GaB4P5 (space group R3m); PET-OMat-S (machine-learned potential); elastic constant C44: 96.13 GPa; isotropic Poisson ratio (VRH): 0.178; estimated Vickers hardness (empirical correlation): 15.66 GPa; vL (polycrystal): 8.883 km s⁻¹; speed of sound (shear waves, polycrystal): 5.560 km s⁻¹; Debye temperature from elastic constants: 770.4 K
Al3As2Sb (space group P31m); PET-OMat-S (machine-learned potential); elastic constant C44: 29.13 GPa; isotropic Poisson ratio (VRH): 0.258; estimated Vickers hardness (empirical correlation): 5.229 GPa; vL (polycrystal): 5.280 km s⁻¹; speed of sound (shear waves, polycrystal): 3.017 km s⁻¹; Debye temperature from elastic constants: 338.4 K
Ti2N2O (space group I4/mmm); PET-OMAD-S (machine-learned potential); elastic constant C44: 22.05 GPa; isotropic Poisson ratio (VRH): 0.387; vL (polycrystal): 8.300 km s⁻¹; speed of sound (shear waves, polycrystal): 3.559 km s⁻¹; Debye temperature from elastic constants: 498.5 K
MgSc2HfO6 (space group R-3); PET-OMAD-S+D3(BJ) (machine-learned potential); elastic constant C44: 53.73 GPa; isotropic Poisson ratio (VRH): 0.244; vL (polycrystal): 6.472 km s⁻¹; speed of sound (shear waves, polycrystal): 3.766 km s⁻¹; Debye temperature from elastic constants: 548.5 K
V2ZnPd5 (space group I4/mmm); SevenNet-l3i5 (machine-learned potential); elastic constant C44: 78.18 GPa; isotropic Poisson ratio (VRH): 0.347; vL (polycrystal): 4.880 km s⁻¹; speed of sound (shear waves, polycrystal): 2.362 km s⁻¹; Debye temperature from elastic constants: 322.4 K
In2SbP (space group P-4m2); PET-MAD-S 1.6+D3(BJ) (machine-learned potential); elastic constant C44: 32.19 GPa; isotropic Poisson ratio (VRH): 0.306; estimated Vickers hardness (empirical correlation): 3.653 GPa; vL (polycrystal): 4.018 km s⁻¹; speed of sound (shear waves, polycrystal): 2.124 km s⁻¹; Debye temperature from elastic constants: 228.5 K
D022 MoNi3; SevenNet-0 (machine-learned potential); elastic constant C44: 105.3 GPa; isotropic Poisson ratio (VRH): 0.377; vL (polycrystal): 5.663 km s⁻¹; speed of sound (shear waves, polycrystal): 2.516 km s⁻¹; Debye temperature from elastic constants: 370.4 K
SrPd2P4 (space group I4/mmm); PET-MAD-S 1.6 (machine-learned potential); elastic constant C44: 22.87 GPa; isotropic Poisson ratio (VRH): 0.342; vL (polycrystal): 5.126 km s⁻¹; speed of sound (shear waves, polycrystal): 2.511 km s⁻¹; Debye temperature from elastic constants: 312.4 K